Crystal & System & Functional & Remark & Total electron-impact ionization cross section Q$_{ion}$(10 eV) [Å²] & Total electron-impact ionization cross section Q$_{ion}$(12 eV) [Å²] & Total electron-impact ionization cross section Q$_{ion}$(15 eV) [Å²] & Total electron-impact ionization cross section Q$_{ion}$(20 eV) [Å²] & Total electron-impact ionization cross section Q$_{ion}$(30 eV) [Å²] & Total electron-impact ionization cross section Q$_{ion}$(50 eV) [Å²] \\
\hline
gaseous WO2(NMe2) & name: (dimethylamido)dioxotungsten & binary-encounter-Bethe (BEB) theory on Hartree-Fock orbitals with an ωB97M-V threshold & not checked against measurements; Hartree-Fock's electronic state may differ from DFT's & 0.0976 & 0.321 & 1.17 & 3.79 & 8.14 & 12.1 \\
gaseous CFClBrI & name: bromochlorofluoroiodomethane & binary-encounter-Bethe (BEB) theory on Hartree-Fock orbitals with an ωB97M-V threshold & not checked against measurements & 0.0214 & 0.633 & 2.55 & 5.74 & 9.95 & 13.2 \\
gaseous AsF2 & name: arsenic difluoride & binary-encounter-Bethe (BEB) theory on Hartree-Fock orbitals with an ωB97M-V threshold & not checked against measurements & 0.0746 & 0.261 & 0.534 & 1.21 & 2.74 & 4.25 \\
gaseous GeCl2(OiPr) & name: dichloro(isopropoxo)germanium & binary-encounter-Bethe (BEB) theory on Hartree-Fock orbitals with an ωB97M-V threshold & not checked against measurements & 0.0979 & 0.291 & 1.61 & 5.57 & 11.5 & 16.6 \\
gaseous InMe2(vinyl) & name: dimethyl(vinyl)indium & binary-encounter-Bethe (BEB) theory on Hartree-Fock orbitals with an ωB97M-V threshold & not checked against measurements & 0.155 & 1.07 & 2.56 & 5.94 & 10.5 & 14.4 \\
gaseous PCl2(NHtBu) & name: (tert-butylamino)dichlorophosphine & binary-encounter-Bethe (BEB) theory on Hartree-Fock orbitals with an ωB97M-V threshold & not checked against measurements & 0.105 & 0.561 & 2.30 & 7.03 & 14.1 & 20.0 \\
gaseous ScMe3 & name: trimethylscandium & binary-encounter-Bethe (BEB) theory on Hartree-Fock orbitals with an ωB97M-V threshold & not checked against measurements; Hartree-Fock's electronic state may differ from DFT's & 0.353 & 1.15 & 2.76 & 6.14 & 10.3 & 13.4 \\
gaseous GeMe2F & name: fluorodimethylgermanium & binary-encounter-Bethe (BEB) theory on Hartree-Fock orbitals with an ωB97M-V threshold & not checked against measurements & 0.255 & 0.545 & 1.15 & 3.14 & 6.30 & 9.01 \\
gaseous SiF2(OSiMe3) & name: difluoro(trimethylsiloxo)silicon & binary-encounter-Bethe (BEB) theory on Hartree-Fock orbitals with an ωB97M-V threshold & not checked against measurements & 0.0781 & 0.259 & 1.07 & 4.18 & 9.65 & 14.7 \\
gaseous NbF2Cl2 & name: dichlorodifluoroniobium & binary-encounter-Bethe (BEB) theory on Hartree-Fock orbitals with an ωB97M-V threshold & not checked against measurements; Hartree-Fock's electronic state may differ from DFT's & 0.103 & 0.248 & 0.898 & 3.13 & 6.76 & 10.0 \\
gaseous PtBr2(CO)2 & name: dibromodicarbonylplatinum & binary-encounter-Bethe (BEB) theory on Hartree-Fock orbitals with an ωB97M-V threshold & not checked against measurements; Hartree-Fock's electronic state may differ from DFT's & 0.134 & 1.19 & 3.44 & 7.05 & 12.4 & 16.8 \\
gaseous GeHCl & name: chlorogermylene & binary-encounter-Bethe (BEB) theory on Hartree-Fock orbitals with an ωB97M-V threshold & not checked against measurements & 0.0754 & 0.508 & 1.66 & 3.55 & 5.86 & 7.31 \\
gaseous BeS & name: beryllium monosulfide & binary-encounter-Bethe (BEB) theory on Hartree-Fock orbitals with an ωB97M-V threshold & not checked against measurements & 0.419 & 1.47 & 3.03 & 4.80 & 6.55 & 7.32 \\
gaseous Al(OiPr)3 & name: triisopropoxoaluminium & binary-encounter-Bethe (BEB) theory on Hartree-Fock orbitals with an ωB97M-V threshold & not checked against measurements & 0.0172 & 0.453 & 2.42 & 8.67 & 18.7 & 27.7 \\
gaseous Ga(MeCp)Me2 & name: dimethyl(methylcyclopentadienyl)gallium & binary-encounter-Bethe (BEB) theory on Hartree-Fock orbitals with an ωB97M-V threshold & not checked against measurements & 0.767 & 1.77 & 3.67 & 8.52 & 15.5 & 21.3 \\
gaseous SnHEt & name: ethylhydridotin & binary-encounter-Bethe (BEB) theory on Hartree-Fock orbitals with an ωB97M-V threshold & not checked against measurements & 0.614 & 1.50 & 2.86 & 5.41 & 8.59 & 10.6 \\
gaseous Be(OH) & name: hydroxoberyllium & binary-encounter-Bethe (BEB) theory on Hartree-Fock orbitals with an ωB97M-V threshold & not checked against measurements & 0.294 & 0.600 & 1.04 & 1.84 & 2.91 & 3.68 \\
gaseous CoI2 & name: cobalt diiodide & binary-encounter-Bethe (BEB) theory on Hartree-Fock orbitals with an ωB97M-V threshold & not checked against measurements; Hartree-Fock's electronic state may differ from DFT's & 0.0590 & 1.31 & 4.01 & 7.34 & 11.0 & 13.0 \\
gaseous PbI2 & name: lead diiodide & binary-encounter-Bethe (BEB) theory on Hartree-Fock orbitals with an ωB97M-V threshold & not checked against measurements; too low, as an outer core shell is left out & 0.411 & 2.45 & 5.76 & 9.66 & 13.7 & 15.4 \\
gaseous SbH2(NHMe) & name: dihydrido(methylamido)antimony & binary-encounter-Bethe (BEB) theory on Hartree-Fock orbitals with an ωB97M-V threshold & not checked against measurements & 0.299 & 1.04 & 2.40 & 4.82 & 8.10 & 10.4 \\
gaseous Ge(CH2Ph)Cl3 & name: (benzyl)trichlorogermane & binary-encounter-Bethe (BEB) theory on Hartree-Fock orbitals with an ωB97M-V threshold & not checked against measurements & 0.265 & 0.966 & 3.28 & 9.02 & 17.4 & 24.5 \\
gaseous SiEtF & name: ethylfluorosilicon & binary-encounter-Bethe (BEB) theory on Hartree-Fock orbitals with an ωB97M-V threshold & not checked against measurements & 0.271 & 0.721 & 1.51 & 3.41 & 6.43 & 8.92 \\
gaseous Zr(NMe2)(OH)3 & name: (dimethylamido)trihydroxozirconium & binary-encounter-Bethe (BEB) theory on Hartree-Fock orbitals with an ωB97M-V threshold & not checked against measurements; Hartree-Fock's electronic state may differ from DFT's & 0.388 & 0.759 & 2.00 & 5.36 & 10.7 & 15.4 \\
gaseous BCl(AsH3) & name: (arsine)chloroboron & binary-encounter-Bethe (BEB) theory on Hartree-Fock orbitals with an ωB97M-V threshold & not checked against measurements & 0.164 & 0.739 & 2.08 & 4.74 & 8.05 & 10.2 \\